Comparing methods with experiment: density

### Bi2PdO4 (P4/ncc)
| source | value | notes |
|---|---|---|
| HSE | 8.68 g/cm³ | calculated |
| r²SCAN | 8.77 g/cm³ | calculated |
| r2SCANh | 8.81 g/cm³ | calculated |
| GGA-PBEsol | 9.03 g/cm³ | calculated |
| r2SCAN+rVV10 | 9.01 g/cm³ | calculated |
| lab | 8.937 g/cm³ | tetragonal, Bi2CuO4 type, X-ray density, X-ray diffraction |
| lab | 8.7 g/cm³ | CuBi2O4 type |

### CrO3 (Ama2)
| source | value | notes |
|---|---|---|
| r2SCAN+D3(BJ) | 2.981 g/cm³ | calculated |
| r²SCAN | 2.82 g/cm³ | calculated |
| r2SCAN+U+rVV10 | 3.02 g/cm³ | calculated |
| PBE+D3(BJ) | 2.849 g/cm³ | calculated |
| HSE06+D3 | 2.92 g/cm³ | calculated |
| lab | 2.81 g/cm³ | orthorhombic |
| lab | 2.74 g/cm³ | - |

### DyAl (Pbcm)
| source | value | notes |
|---|---|---|
| r²SCAN | 6.8 g/cm³ | calculated |
| lab | 6.783 g/cm³ | rhombic, X-ray density |

### K3SiTe3 (C2/m)
| source | value | notes |
|---|---|---|
| r²SCAN | 3.32 g/cm³ | calculated |
| r2SCAN+rVV10 | 3.43 g/cm³ | calculated |
| GGA-PBEsol | 3.44 g/cm³ | calculated |
| lab | 3.37 g/cm³ | monoclinic, calculated from X-ray cell |
| lab | 3.36 g/cm³ | monoclinic, directly measured |

### TaCl5 (C2/m)
| source | value | notes |
|---|---|---|
| r2SCAN+rVV10 | 3.8 g/cm³ | calculated |
| lab | 3.68 g/cm³ | monoclinic, 298 K |

### PrCoO3 (Pnma)
| source | value | notes |
|---|---|---|
| r2SCAN+U | 7.22 g/cm³ | calculated |
| lab | 7.575 g/cm³ | perovskite, from unit-cell volume |

### Cr3Se4 (C2/m)
| source | value | notes |
|---|---|---|
| GGA-PBE | 5.88 g/cm³ | calculated |
| GGA-PBEsol | 6.014 g/cm³ | calculated |
| lab | 5.818 g/cm³ | monoclinic, NiAs-related, X-ray density, X-ray diffraction |

### CdAl2S4 (I-4)
| source | value | notes |
|---|---|---|
| DFT-LDA | 3.266 g/cm³ | calculated |
| lab | 3.06 g/cm³ | thiogallate |
| lab | 3.04 g/cm³ | defect chalcopyrite, 298 K |
| lab | 3.062 g/cm³ | tetragonal, calculated from X-ray lattice parameters |